Calculated properties

[PBEsol+DMFT] Li4NbFe3O12 (P2), neutral Li-on-Fe antisite (site 3 of 3), 40-atom cell (remark: not the ground state): maximum PM-phase persistent d-shell moment = 2.848 Bohr magnetons, highest instantaneous on-site magnetic moment of the d electrons = 3.111 Bohr magnetons
[PBEsol+DMFT] L21 Co2FeSi, hafnium incorporated on the iron sublattice (Hf_Fe), 1 in 8: maximum PM-phase persistent d-shell moment = 2.484 Bohr magnetons, highest instantaneous on-site magnetic moment of the d electrons = 2.697 Bohr magnetons
[PBEsol+DMFT] Pd5BiAs (P4/mmm), neutral As-on-Bi antisite, 28-atom cell: maximum PM-phase persistent d-shell moment = 0.032 Bohr magnetons, highest instantaneous on-site magnetic moment of the d electrons = 0.727 Bohr magnetons
[PBEsol+DMFT] WMo2VTe8 (Pmm2, No. 25): maximum PM-phase persistent d-shell moment = 0.662 Bohr magnetons, highest instantaneous on-site magnetic moment of the d electrons = 1.994 Bohr magnetons
[PBEsol+DMFT] V4AgGaC2 (P-6m2, No. 187), phosphorus incorporated on the carbon sublattice (P_C), 1 in 8: maximum PM-phase persistent d-shell moment = 0.254 Bohr magnetons, highest instantaneous on-site magnetic moment of the d electrons = 1.835 Bohr magnetons
[PBEsol+DMFT] ordered TiIn0.5Ga0.5 (P4/mmm, No. 123): maximum PM-phase persistent d-shell moment = 0.276 Bohr magnetons, highest instantaneous on-site magnetic moment of the d electrons = 1.653 Bohr magnetons, quasiparticle mass renormalization = 1.306
[PBEsol+DMFT] CuAu-type CuInS2, iron incorporated on the copper sublattice (Fe_Cu), 1 in 8: maximum PM-phase persistent d-shell moment = 2.809 Bohr magnetons, highest instantaneous on-site magnetic moment of the d electrons = 2.875 Bohr magnetons
[PBEsol+DMFT] CaLaCo4P4 (P4/mmm), neutral B interstitial, 40-atom cell: maximum PM-phase persistent d-shell moment = 0.333 Bohr magnetons, highest instantaneous on-site magnetic moment of the d electrons = 1.394 Bohr magnetons
[PBEsol+DMFT] Y2CoAl (P4/mmm, No. 123), silicon incorporated on the aluminum sublattice (Si_Al), 1 in 8: maximum PM-phase persistent d-shell moment = 0.677 Bohr magnetons, highest instantaneous on-site magnetic moment of the d electrons = 1.536 Bohr magnetons
[PBEsol+DMFT] SrRuO3 (I4/mcm), Hf substituting for Sr, 1 in 8: maximum PM-phase persistent d-shell moment = 1.051 Bohr magnetons, highest instantaneous on-site magnetic moment of the d electrons = 1.744 Bohr magnetons
[PBEsol+DMFT] TaCo2 (Fd-3m), Mo substituting for Ta, 1 in 8: maximum PM-phase persistent d-shell moment = 0.244 Bohr magnetons, highest instantaneous on-site magnetic moment of the d electrons = 1.781 Bohr magnetons
[PBEsol+DMFT] (100)-oriented Tl2MnSnTe4 surface (I-42m, No. 121), 8.4 Å film (remark: not the ground state): maximum PM-phase persistent d-shell moment = 4.817 Bohr magnetons, highest instantaneous on-site magnetic moment of the d electrons = 4.837 Bohr magnetons
[PBEsol+DMFT] Sc2TiZn6 (P6/mmm), (10-10) surface, 6.4 Å film: maximum PM-phase persistent d-shell moment = 0.879 Bohr magnetons, highest instantaneous on-site magnetic moment of the d electrons = 1.919 Bohr magnetons, quasiparticle mass renormalization = 1.293
[PBEsol+DMFT] LaCoSb2 (P4/nmm), neutral La vacancy, 32-atom cell: maximum PM-phase persistent d-shell moment = 0.659 Bohr magnetons, highest instantaneous on-site magnetic moment of the d electrons = 1.513 Bohr magnetons
[PBEsol+DMFT] LTO La2NiO4, barium incorporated on the lanthanum sublattice (Ba_La), 12.5% Ba: maximum PM-phase persistent d-shell moment = 1.609 Bohr magnetons, highest instantaneous on-site magnetic moment of the d electrons = 1.754 Bohr magnetons
[PBEsol+DMFT] CrAl7 (Fm-3m, No. 225), neutral chromium on the aluminum site (Cr_Al) (next to 12 Al), 32-atom cell: maximum PM-phase persistent d-shell moment = 3.174 Bohr magnetons, highest instantaneous on-site magnetic moment of the d electrons = 3.481 Bohr magnetons
[PBEsol+DMFT] CdI2-type NiO2, copper incorporated on the nickel sublattice (Cu_Ni), 1 in 9: maximum PM-phase persistent d-shell moment = 0.411 Bohr magnetons, highest instantaneous on-site magnetic moment of the d electrons = 1.202 Bohr magnetons
[PBEsol+DMFT] Fe2PtPdGaSi (P4mm, No. 99): maximum PM-phase persistent d-shell moment = 1.940 Bohr magnetons, highest instantaneous on-site magnetic moment of the d electrons = 2.377 Bohr magnetons
[PBEsol+DMFT] Na2NiPbO4 (P2/m, No. 10), fluorine incorporated on the oxygen sublattice (F_O) (next to 3 Na, 2 Ni and 1 Pb), 6.25% F: maximum PM-phase persistent d-shell moment = 1.894 Bohr magnetons, highest instantaneous on-site magnetic moment of the d electrons = 1.925 Bohr magnetons
[PBEsol+DMFT] WMo2VSe8 (P3m1, No. 156): maximum PM-phase persistent d-shell moment = 0.593 Bohr magnetons, highest instantaneous on-site magnetic moment of the d electrons = 1.879 Bohr magnetons
[PBEsol+DMFT] B20 PtAl, manganese incorporated on the platinum sublattice (Mn_Pt), 1 in 16: maximum PM-phase persistent d-shell moment = 3.321 Bohr magnetons, highest instantaneous on-site magnetic moment of the d electrons = 3.485 Bohr magnetons
[PBEsol+DMFT] HfMn4Ga (F-43m, No. 216), lithium incorporated on the gallium sublattice (Li_Ga), 1 in 4 (remark: doubtful: the result may owe much to the strain of another method's geometry): maximum PM-phase persistent d-shell moment = 2.157 Bohr magnetons, highest instantaneous on-site magnetic moment of the d electrons = 2.849 Bohr magnetons
[PBEsol+DMFT] (110)-oriented Mn2CoSb surface (F-43m, No. 216), 6.3 Å film: maximum PM-phase persistent d-shell moment = 3.471 Bohr magnetons, highest instantaneous on-site magnetic moment of the d electrons = 3.631 Bohr magnetons
[PBEsol+DMFT] (100)-oriented Ni2Ge3O8 surface (C2/m, No. 12), 14.1 Å film: maximum PM-phase persistent d-shell moment = 1.897 Bohr magnetons, highest instantaneous on-site magnetic moment of the d electrons = 1.929 Bohr magnetons
[PBEsol+DMFT] Fe2CoNi3 (Cmmm, No. 65): maximum PM-phase persistent d-shell moment = 2.361 Bohr magnetons, highest instantaneous on-site magnetic moment of the d electrons = 2.652 Bohr magnetons
[PBEsol+DMFT] HfMn4Al (F-43m), Zn substituting for Mn, 1 in 16: maximum PM-phase persistent d-shell moment = 2.535 Bohr magnetons, highest instantaneous on-site magnetic moment of the d electrons = 3.045 Bohr magnetons
[PBEsol+DMFT] (100)-oriented VW3N4 surface (Imm2, No. 44), 4.2 Å film: maximum PM-phase persistent d-shell moment = 0.247 Bohr magnetons, highest instantaneous on-site magnetic moment of the d electrons = 1.791 Bohr magnetons, quasiparticle mass renormalization = 1.047
[PBEsol+DMFT] MnGaGe (P4/nmm, No. 129): maximum PM-phase persistent d-shell moment = 2.447 Bohr magnetons, highest instantaneous on-site magnetic moment of the d electrons = 2.926 Bohr magnetons
[PBEsol+DMFT] Cu4O3 (I41/amd, No. 141), zinc incorporated on the copper sublattice (Zn_Cu) (4-fold site), 1 in 16: maximum PM-phase persistent d-shell moment = 0.845 Bohr magnetons, highest instantaneous on-site magnetic moment of the d electrons = 0.946 Bohr magnetons
[PBEsol+DMFT] (001)-oriented MnAu2Ag6 surface (C2/m, No. 12), 6.0 Å film: maximum PM-phase persistent d-shell moment = 3.868 Bohr magnetons, highest instantaneous on-site magnetic moment of the d electrons = 3.941 Bohr magnetons
[PBEsol+DMFT] MnAl3 (P42/mnm, No. 136): maximum PM-phase persistent d-shell moment = 0.791 Bohr magnetons, highest instantaneous on-site magnetic moment of the d electrons = 1.998 Bohr magnetons, quasiparticle mass renormalization = 1.844
[PBEsol+DMFT] CsFeS2O8 (P-3, No. 147), neutral missing sulfur atom (v_S), 36-atom cell (remark: not the ground state): maximum PM-phase persistent d-shell moment = 4.735 Bohr magnetons, highest instantaneous on-site magnetic moment of the d electrons = 4.760 Bohr magnetons